- tetragonal GaAsS4 in I-4, #82, under 4.5 GPa pressure: MACE-MPA-0 (machine-learned potential) average volume per atom 21 Å³ per atom
- rocksalt-derived Mg2NbN3 in C2/m, #12: r2SCAN average distance from Nb to its 6 nearest neighbors 2.111 angstrom
- monoclinic ordered AlP0.5As0.5 in P21/m, #11: r2SCAN (remark: doubtful) conduction-band effective mass 0.21 m0
- Ti4Pt4Sn3Si in P-43m: PBEsol hole eff. mass (directional harmonic avg.) 0.724 m0, arithmetic mean of the Voigt and Reuss shear moduli 64.22 GPa, E_VRH 169.7 GPa, maximum zone-centre vibrational frequency of the computational cell 318.2 cm^-1, TiPtSn–TiPtSi mixing energy (F-43m endmembers as reference) 12.32 meV atom⁻¹, polycrystalline Poisson's ratio ν (Hill average) 0.321